Formula, Case, Functional, Remark, Result
"missing O atom with 2 H atoms added, near the boundary of amorphous Al2O3 on amorphous InGaZnO4", "d_int = 1.5 Å (in a-InGaZnO4, from interface #1)", HISS, one site in one model; a nearby site is lower; a lower state of another sort isn't counted; a lower structure may be missing; not checked against measurements, binding energy (positive if bound) relative to 2 free H atoms (charge +2 before and after) 6.06 eV
amorphous form of Ga2O3, "O atom (bonded to 3 Ga; to 4 Ga without the defect; 3.96 Å from the defect) at an O vacancy holding one H (charge -1; as H on metal; the missing O was bonded to 3 Ga; nearest metals Ga at 1.1 Å, Ga at 1.6 Å, Ga at 2.5 Å, Ga at 3.1 Å and Ga at 3.4 Å)", HSE06 on r2SCAN geometries, "such values missed their lab check; a learned potential made the glass; metals trap two of the electrons, and in HSE06 such forms are almost never as stable as charge +1", quadrupole coupling C_Q of ¹⁷O 3.51 MHz
gaseous SnMe3(CF3), name: trimethyl(trifluoromethyl)tin, binary-encounter-Bethe (BEB) theory on Hartree-Fock orbitals with an ωB97M-V threshold, not checked against measurements, total electron-impact ionization cross section at 100 eV 16.0 Å²; total electron-impact ionization cross section at 200 eV 13.2 Å²; total electron-impact ionization cross section at 500 eV 8.06 Å²; total electron-impact ionization cross section at 1000 eV 4.96 Å²
3C-SiC, "Fe-on-C substitution (Fe_C), q = +2, spin moment 2 μB, Fe relaxed off-site into an interstitial-vacancy-like configuration, defect density 1e20 cm⁻³, T = 300 K, RTA without phonon-carrier scattering", r2SCAN + T-matrix and Boltzmann transport, this method missed its lab check on dopants that give free carriers; the defect's scattering is probably a little low; leaves out scattering by the defect's spin or reorientation; may not be converged in the phonon mesh, phonon frequency (below which 50% of the heat is carried) 1.9 THz; phonon mean free path (below which 50% of the heat is carried) 4400 nm